SCAN predicts that Na4BaS2I2 in P4/mmm (remark: doubtful: it includes the strain energy of another functional's geometry) has an energy of formation of -1.5 eV per atom.
DFT (PBE) predicts that rhombohedral AlAg₂Co in #166 has an energy of formation of 0.2 eV per atom.
DFT (PBEsol) predicts that ScBAlN3 in P3m1 has an energy of formation of -1.0 eV per atom.
MACE-MPA-0 (machine-learned potential) gives trigonal PbSi₃C₂Ge₂ in #156 an energy of formation of 0.2 eV per atom.